Computed values

Q: What does r²SCAN give for a neutral Nb vacancy in LaNb2Al4 in I4/mmm (28-atom cell)?
A: The density of states N(E) averaged over approximately E_F ± 0.4 eV is 0.636 states/eV per atom.

Q: What does optB88-vdW give for a (10-10)-oriented surface of La6RuSn2 in P-62m (21.8-Å-thick slab)?
A: The work function φ is 2.64 eV.

Task: estimate the r²SCAN result for K substituting for Ba in BaSrGe2 in Pmc21 (1 in 8).
Answer: substitutional energy 0.98 eV

Q: What does HSE06 give for the (10-10) surface of PdNiF6 in R-3 (5.7 Å film)?
A: The calculated E_g is 0.00 eV.

Task: estimate the HSE06 result for the (11-20) surface of Ta3Ru4Al in R-3m (10.9 Å film) (remark: doubtful: it includes the strain energy of another functional's geometry).
Answer: surface energy σ 2.31 J/m^2

Q: What does PBEsol+D3 give for carbon replacing arsenic (next to 2 B) in In2GaBAs4 in Pmm2 (1/16 substitution) (remark: doubtful: it includes the strain energy of another functional's geometry)?
A: The substitutional energy is 1.91 eV.

Q: What does BEEF-vdW give for a neutral silicon-on-germanium antisite (next to 3 Si and 1 Sn) in SnSi2Ge3 in P63mc (relative to the pure elements, supercell of 36 atoms) (remark: doubtful: it includes the strain energy of another functional's geometry)?
A: The defect formation energy is 0.04 eV.

Task: estimate the r²SCAN+D3(BJ) result for TaHf2S4Te2 in Cm.
Answer: density of states N(E) averaged over approximately E_F ± 0.4 eV 0.500 states/eV per atom

Task: estimate the PET-OMat-S (machine-learned potential) result for Co2Zn2Ga in P4/mbm (remark: without LO-TO splitting).
Answer: ω_max(Γ) 318 cm-1

Task: estimate the PBEsol result for ordered PbS0.75Se0.25 in P-1.
Answer: lattice parameter a 4.211 Å, b-axis length 9.424 Å and unit-cell edge length c 11.14 Å

Q: What does HSE06 give for the (110) surface of TiTa2Te4 in C2/m (10.4 Å film)?
A: The maximum local spin moment is 1.371 μB.

Task: estimate the HSE06 result for Al substituting for Ru in Sr2TiRuO6 in Fm-3m (1 in 4).
Answer: net μ_spin per cell 7 μB and maximum local spin moment 1.679 μB

Q: What does HSE06 give for a slab cut parallel to the (110) plane of TaAuAg (thickness ≈ 8 Å, Cu substituted for the outermost Ag)?
A: The density of states N(E) averaged over approximately E_F ± 0.2 eV is 0.476 states/eV per atom.

Task: estimate the SCAN result for K2CdGeSe2S2 in C2.
Answer: calculated E_g 2.61 eV

Task: estimate the r²SCAN+rVV10+SOC result for a free-standing 2D crystal of TiGeTe4 in Cmc21 (2 monolayers).
Answer: calculated direct gap E_g,dir 0.429 eV

Task: estimate the HSE12 result for the (11-20) surface of TiTa2NbMo4 in R-3m (9.0 Å film) (remark: doubtful: it includes the strain energy of another functional's geometry).
Answer: surface energy σ 2.76 J/m^2

Task: estimate the HSEsol result for Ir4Ni2Pd3 in Immm.
Answer: calculated E_g 0.00 eV

Q: What does PBEsol give for a (001)-oriented surface of AuBiAs in P213 (6.6-Å-thick slab)?
A: The E_vac − E_VBM is 4.64 eV.

Q: What does PBEsol give for Ta8Cd2C4AsP in Imm2 (remark: doubtful: it relaxed to a cell whose proportions differ from the given one's by over 8%)?
A: The formation energy from the elements is -0.56 eV per atom.

Task: estimate the vdW-DF2 result for a sheet of InGaSSe2 in R3m (1 layer) (remark: doubtful).
Answer: E_vac − E_VBM 5.52 eV

Q: What does r²SCAN give for a (100)-oriented surface of V7Mo2 in C2/m (13.5-Å-thick slab)?
A: The surface energy σ is 3.05 J/m^2.

Q: What does TM give for bismuth replacing germanium (site 1 of 2) in Pd2Ge in P31m (1/9 substitution) (remark: doubtful: it includes the strain energy of another functional's geometry)?
A: The substitutional energy is 2.18 eV.

Task: estimate the LDA result for the (110) surface of MnP-type IrSi in Pnma (9.8 Å film).
Answer: calculated E_g 0.00 eV

Q: What does r²SCAN+D3(BJ) give for F substituting for O (site 5 of 6) in K2Cu3Se4O12 in P-1 (1 in 24)?
A: The net μ_spin per cell is 5 μB and the maximum local spin moment is 0.699 μB.